Simulation summary

Compound  Space group  System  Functional  Remark  Result
Al4As3Sb  Pmm2, no. 25  at 6 GPa  DSH  -  computed smallest direct gap 1.445 eV
Cd2PbS2Se  P1, no. 1  in the unit cell of Cd2HgS2Se  PBEsol  -  computed smallest direct gap 0.964 eV
MgAg2SiSe4  I-4  -  HISS  without LO-TO splitting  highest zone-center phonon frequency 423 cm-1
BaZnBiH  P3m1, no. 156  -  r²SCAN-L  -  mean electron effective mass 0.05 m_e